* Hf2Zr2S5Se3 in No. 156, point defect As_S (site 5 of 5), 1/15 substitution: MS-PBEl M_tot per cell 0.997 μB, maximum local spin moment 0.261 μB
* Pb2MoO5 in C2/m, H substituting for O (site 3 of 4), 1 in 20: DFT-PBEsol M_tot per cell 1 μB
* NiAlS2 in No. 122, neutral point defect Li_i, calculated in a cell of 32 atoms: hybrid DFT (HSE06) M_tot per cell 7 μB, maximum local spin moment 0.950 μB
* burnt lime in No. 194, point defect P_O, 1/16 substitution: DFT (r2SCAN) M_tot per cell 1 μB
* NaCr5Se8 in No. 12, neutral point defect Se_i, calculated in a cell of 28 atoms: DFT (r2SCAN) M_tot per cell 30 μB, maximum local spin moment 3.114 μB
* PbC2N2S2 in No. 15, neutral point defect N_C, calculated in a cell of 28 atoms: DFT (LDA) M_tot per cell 1 μB, maximum local spin moment 0.480 μB
* NaAg2AsO4 in I-42m, Si substituting for As, 1 in 4: DFT-PBEsol (remark: doubtful: the moment doesn't fit the electron count, so bands are partly filled on this k-mesh) M_tot per cell 0.778 μB, maximum local spin moment 0.063 μB
* RbLiTeCl6 in No. 149, neutral point defect Cl_i, calculated in a cell of 27 atoms: DFT-PBEsol M_tot per cell 1 μB, maximum local spin moment 0.547 μB
* magnesium metasilicate ilmenite, point defect Mo_Mg, 1/8 substitution: PBEsol+U M_tot per cell 2 μB, maximum local spin moment 1.059 μB
* MgP2 in No. 33, neutral point defect V_P (site 2 of 2), calculated in a cell of 48 atoms: N12 M_tot per cell 1 μB, maximum local spin moment 0.176 μB
* Ag3MnP2O8 in P-1, neutral Ag vacancy (5-fold site), 42-atom cell: DFT-PBEsol M_tot per cell 11 μB, maximum local spin moment 3.313 μB
* Sc3Ga2Al3N8 in No. 156, point defect Zn_Ga (site 2 of 2), 1/6 substitution: hybrid DFT (HSE06) (remark: doubtful: the k-mesh, or the interpolation on it, may be too coarse) M_tot per cell 1 μB
* Hf2S3Se in No. 156, point defect As_S (site 1 of 6), 4.17% As-doped: DFT (r2SCAN) (remark: doubtful: the moment doesn't fit the electron count, so bands are partly filled on this k-mesh) M_tot per cell 0.556 μB, maximum local spin moment 0.128 μB
* KAg3CdC6N6 in No. 149, neutral point defect H_i, calculated in a cell of 34 atoms: DFT (LDA) M_tot per cell 1.001 μB, maximum local spin moment 0.297 μB
* CsVP2S7 in No. 5, point defect Sb_P, 1/6 substitution: DFT-PBEsol M_tot per cell 4 μB, maximum local spin moment 1.605 μB
* YTiSi2O7 in No. 5, point defect H_O (site 2 of 4), 14.3% H-doped: DFT-PBEsol M_tot per cell 2 μB, maximum local spin moment 1.170 μB